{"compound": "monoclinic Sr₃B₆O₁₁F₂", "space_group": "P2₁, No. 4", "system": "self-localized electron", "method": "r²SCAN", "remark": "the carrier may be free", "polaron self-trapping energy [eV]": 1.57, "energy level below the conduction band minimum [eV]": 4.61, "structural distortion energy ΔE_dist [eV]": 3.04}
{"compound": "Hf2ZrPt4Sb4", "space_group": "I-42m", "system": "self-trapped electron", "method": "r²SCAN", "remark": "no self-trapped carrier was found", "polaron self-trapping energy [eV]": 0.00}
{"compound": "4H-silicon carbide", "space_group": "P6₃mc, No. 186", "system": "self-localized electron", "method": "r²SCAN", "remark": "no self-trapped carrier was found", "polaron self-trapping energy [eV]": 0.00}
{"compound": "tetragonal Cd₄BeS₅", "space_group": "I-4, No. 82", "system": "self-localized electron", "method": "r²SCAN", "remark": "no self-trapped carrier was found", "polaron self-trapping energy [eV]": 0.00}
{"compound": "rhombohedral MgCdTe₂", "space_group": "R3m, No. 160", "system": "hole trapped by its own lattice distortion", "method": "r2SCAN+rVV10", "remark": "no self-trapped carrier was found", "polaron self-trapping energy [eV]": 0.00}
{"compound": "monoclinic Ca₂Ta₂O₇ (calcium pyrotantalate)", "space_group": "C2/m, No. 12", "system": "self-localized electron", "method": "r²SCAN", "polaron self-trapping energy [eV]": 0.74, "energy level below the conduction band minimum [eV]": 1.79, "structural distortion energy ΔE_dist [eV]": 1.05, "hopping activation energy Ea [eV]": 0.08}
{"compound": "triclinic ZnIn₂Se₂S₂", "space_group": "P1, No. 1", "system": "self-localized electron", "method": "r2SCAN+rVV10", "remark": "no self-trapped carrier was found", "polaron self-trapping energy [eV]": 0.00}
{"compound": "monoclinic Ba(BF₄)₂ (barium tetrafluoroborate)", "space_group": "C2/m, No. 12", "system": "hole trapped by its own lattice distortion", "method": "r²SCAN", "polaron self-trapping energy [eV]": 2.27, "level position above the VBM [eV]": 6.86, "structural distortion energy ΔE_dist [eV]": 4.59, "hopping activation energy Ea [eV]": 0.29}
{"compound": "dolomite calcium magnesium carbonate", "space_group": "R-3, No. 148", "system": "hole trapped by its own lattice distortion", "method": "r²SCAN", "polaron self-trapping energy [eV]": 1.05, "level position above the VBM [eV]": 2.27, "structural distortion energy ΔE_dist [eV]": 1.22, "hopping activation energy Ea [eV]": 0.30}
{"compound": "monoclinic Zn₂Si₂SbAs₃", "space_group": "C2, No. 5", "system": "self-localized electron", "method": "r²SCAN", "remark": "no self-trapped carrier was found", "polaron self-trapping energy [eV]": 0.00}
{"compound": "monoclinic LaSe₂ (lanthanum diselenide)", "space_group": "P2₁/c, No. 14", "system": "hole trapped by its own lattice distortion", "method": "r2SCAN+rVV10", "remark": "no self-trapped carrier was found", "polaron self-trapping energy [eV]": 0.00}
{"compound": "rhombohedral Sr₆YAl(BO₃)₆", "space_group": "R-3, No. 148", "system": "self-localized electron", "method": "r²SCAN", "polaron self-trapping energy [eV]": 1.00, "energy level below the conduction band minimum [eV]": 3.23, "structural distortion energy ΔE_dist [eV]": 2.23, "hopping activation energy Ea [eV]": 0.75}
{"compound": "CsBiF6", "space_group": "R-3", "system": "self-trapped electron", "method": "r²SCAN", "polaron self-trapping energy [eV]": 1.08, "energy level below the conduction band minimum [eV]": 2.42, "structural distortion energy ΔE_dist [eV]": 1.34}
{"compound": "cubic silver(I) oxide", "system": "self-localized electron", "method": "r²SCAN", "remark": "no self-trapped carrier was found", "polaron self-trapping energy [eV]": 0.00}
{"compound": "orthorhombic CsCdP₃O₉", "space_group": "Pnma, No. 62", "system": "hole trapped by its own lattice distortion", "method": "r²SCAN", "polaron self-trapping energy [eV]": 0.93, "level position above the VBM [eV]": 2.53, "structural distortion energy ΔE_dist [eV]": 1.60}
{"compound": "monoclinic BiGaTe", "space_group": "Cm, No. 8", "system": "self-localized electron", "method": "r2SCAN+rVV10", "remark": "no self-trapped carrier was found", "polaron self-trapping energy [eV]": 0.00}